Calculated properties

When a Ga atom (neighbours O at 1.81, 1.83, 1.85 and 1.88 Å; nearest metal Ga at 3.15 Å; 4.76 Å from the defect) at an O vacancy holding one H (charge 0; as H on metal; the missing O was bonded to 2 Ga and 1 Zn; nearest metals Zn at 1.6 Å, Ga at 1.9 Å, Ga at 2.7 Å, Zn at 2.8 Å and Zn at 3.6 Å) in amorphous InGaZnO4 of low density (5.24 g/cm³) is calculated with LAK on r²SCAN geometries (remark: a learned potential made the glass; this form is never the stable one in HSE06), the net s spin on the atom (in its PAW sphere) is 0.003 electrons, the net p spin on the atom (in its PAW sphere) is 0.003 electrons and the net d spin on the atom (in its PAW sphere) is 0.002 electrons.